Calculated properties

Within DFT-LDA, ScGeIO6 (space group P312) (remark: doubtful: the cell's symmetry or starting geometry may have kept it from a lower structure) is found to have a strong optical absorption onset E_onset at 10 μm⁻¹ of 2.139 eV, a R at 589 nm of 20.64 %, an index of refraction n for 589 nm light of 2.572, an extinction coefficient k at 589 nm of 0.451, an index of refraction n for 193 nm light of 2.195 and an extinction coefficient k at 193 nm of 1.161.
Within DFT (PBEsol), NbLi3S2Se2 (space group No. 35) (+1.6% biaxial strain in the (100) plane, other dimensions held) is found to have an energy relative to the unstrained structure of 0.828 meV atom⁻¹ and an average in-plane stress (σxx + σyy)/2 (tensile > 0) of 0.390 GPa.